TASK run on O vacancy near the Al2O3/In-terminated InAs(001) interface, in the InAs slab, 0.2 Å away from its lower cation-terminated (001) boundary with Al2O3 (interface no. 2), bonded neighbours 1 Al and 2 In (remark: one site in one model; one charge is only metastable; includes a wider rearrangement of the stack; not converged with the cell's size; an unsure charge correction; the same calculation in HSE06 missed its lab check) finished: Fermi level position above the InAs VBM where the stable charge state changes between +2 and 0 = 1.07 eV